DFT (r2SCAN) gives InGa₅Al in P4/mmm a formation energy per atom of 0.10 eV atom⁻¹.
r2SCAN+rVV10 predicts that Ag₂(NH₃)₄SO₄ in P-42₁c has a linear pressure coefficient of E_g of -15.8 meV/GPa, a computed ∂E_g/∂(ln V) of 0.49 eV, a computed derivative of the smallest direct gap with respect to ln V of 0.49 eV and an incompressibility K of 31.1 GPa.
DFT (r2SCAN) gives NdAlH6 in R-3m a m_e* of 0.32 m_e.
r2SCAN+rVV10 predicts that C₁₂H₈N₆ in P2₁/c has a m_e* of 4.20 m_e.
DFT (r2SCAN) predicts that TmNiSb in F-43m has a formation energy per atom of -1.02 eV atom⁻¹.
DFT (r2SCAN) gives CoIr3 in Pm-3m a R(450 nm) of 75 %, a R(550 nm) of 76 %, a R(633 nm) of 77 % and a R(650 nm) of 77 %.
DFT (r2SCAN) predicts that CuRh(SO₄)₂ in C2/m has a principal component of the electric field gradient at the sulfur site of -1.19 ×10²¹ V/m², an EFG asymmetry parameter η at the S site of 0.14, a magnitude of e²qQ/h at the S site of 1.99 MHz and a highest-frequency S NQR line of 0.998 MHz.
hybrid DFT (HSE06) predicts that Cs₃Sc₃PaSe₈ in R-3m has a computed band gap E_g of 1.64 eV.